DFT results

crystal  space group  system  theory  remark  result
HgInGa4Se8  No. 111  -  BLYP  doubtful: it relaxed to a cell whose proportions differ from the given one's by over 8%  density of states within about 0.4 eV of the Fermi energy 0.197 states/eV per atom
Sr2MnGa2O6  No. 166  under an applied pressure of 5 GPa  GGA-PBEsol  -  density of states within about 0.4 eV of the Fermi energy 0.075 states/eV per atom; degree of spin polarisation around E_F -63.10 %; largest atomic spin magnetic moment 2.826 μB
Sn2In2Te5  P-3m1  P-3m1 order with 0% unlike pairs  rev-vdW-DF2  -  density of states within about 0.4 eV of the Fermi energy 0.417 states/eV per atom; energy relative to the P-3m1 ordering with 29% unlike pairs -6.902 meV/atom
ordered HfTiHgAl0.5Ga0.5  No. 25  -  r²SCAN  -  density of states within about 0.4 eV of the Fermi energy 0.792 states/eV per atom